Simulation summary

Ti₅Ga₄ (space group P6₃/mcm), (0001) face; r2SCAN; work function φ: 3.86 eV
In₃Te₂ (space group R-3m), (0001) face; r2SCAN; work function φ: 4.22 eV
ErPdTl (space group P-62m), (10-10) surface; r2SCAN; work function φ: 3.88 eV
Ti₅VRh₆ (space group Immm), (123) face; LDA; work function φ: 4.63 eV